Task: estimate the DFT-r2SCAN result for hexagonal AlNi3YZn in P-62m, #189.
Answer: bulk modulus B0 134 GPa